Cs2PdH2 (Pnnm)
functional: DFT (LDA)
conduction-band effective mass: 0.84 m0

Y2TaPt4Ge3 (C222), Cu substituting for Pt (site 3 of 3), 1 in 12
functional: DFT (r2SCAN)
a-axis lattice constant: 5.836 Å
unit-cell edge length b: 5.881 Å
c: 10.81 Å
average distance from the impurity site to the 5 nearest atoms: 2.472 Å
relative change in mean atomic volume: -0.834 %

TiV$_3$ (Cmcm)
functional: DFT (r2SCAN)
ΔH$_f$: 0.06 eV atom⁻¹

Pt$_5$S$_2$Se$_6$Te$_2$ (Cm), neutral V$_{Pt}$ defect (next to 2 S, 3 Se and 1 Te), calculated in a cell of 30 atoms
functional: r²SCAN+D3(BJ)
density of states N(E) averaged over approximately E$_F$ ± 0.4 eV: 0.297 states/eV per atom

ZrI$_2$Cl (Amm2), S$_{I}$ defect (site 2 of 3), sublattice concentration 1/16
functional: DFT (LDA)
remark: doubtful: it includes the strain energy of another functional's geometry
substitutional energy: -0.54 eV

AuCu2Sn3 (P-3m1), neutral O interstitial, 36-atom cell
functional: DFT-PBEsol
density of states N(E) averaged over approximately E$_F$ ± 0.4 eV: 0.341 states/eV per atom

VNi2Si3 (P-4m2), Bi substituting for Si (site 1 of 3), 8.33% Bi
functional: MS-PBEl
density of states N(E) averaged over approximately E$_F$ ± 0.4 eV: 0.481 states/eV per atom
spin polarization around the Fermi energy: 32.52 %

Ta3WS6Se2 (Imm2), neutral Se vacancy, 24-atom cell, from the pure elements
functional: HSE06+D3(BJ)
remark: doubtful: it includes the strain energy of another functional's geometry
E$_f$: 2.57 eV

orthorhombic MgSiN2 (Pna21), Co substituting for Mg, 1 in 8
functional: DFT (r2SCAN)
total spin moment per cell: 3 μ_B
maximum atom-resolved spin moment: 2.449 μ_B

Hf$_4$CN (I4$_1$md), P$_{N}$ defect, sublattice concentration 1/6
functional: MACE-MPA-0 (machine-learned potential)
substitutional energy: 2.44 eV

BeTlSbCl$_6$ (P3), free-standing 2D crystal, 1L
functional: HSE12s
remark: doubtful
EA: 1.54 eV

CdHgSeTe (Cm)
functional: DFT (r2SCAN)
theoretical gap between the highest occupied and lowest unoccupied levels: 0.073 eV

Ti5Co3 (P4/mmm), Pd substituting for Co (13-fold site), 1 in 12
functional: DFT (r2SCAN)
substitutional energy: -0.12 eV

ordered MgZr$_{0.5}$Ti$_{0.5}$, film, in (110) orientation,, film thickness ~8 Å
functional: mBEEF
theoretical band gap E$_g$: 0.00 eV

Zr$_2$ZnAl (I4/mmm)
functional: HISS
density of states N(E) averaged over approximately E$_F$ ± 0.4 eV: 0.571 states/eV per atom

TaSe2 (P-6m2), O substituting for Se (site 3 of 4), 3.12% O
functional: rVV10
density of states N(E) averaged over approximately E$_F$ ± 0.4 eV: 0.667 states/eV per atom